{"compound": "rhombohedral Br2Ge2H4O", "space_group": "R3m, no. 160", "method": "r2SCAN with spin-orbit coupling", "r²SCAN-calculated overall uniaxial share of spin polarisation at the conduction band edge [%]": 50, "ΔE_valley (VBM, r2SCAN) [meV]": 0.000}
{"compound": "trigonal Bi3IrRh2Zr3", "space_group": "P3m1, no. 156", "method": "r2SCAN with spin-orbit coupling", "r²SCAN-calculated overall uniaxial share of spin polarisation at the conduction band edge [%]": 50, "ΔE_valley (VBM, r2SCAN) [meV]": 0.000}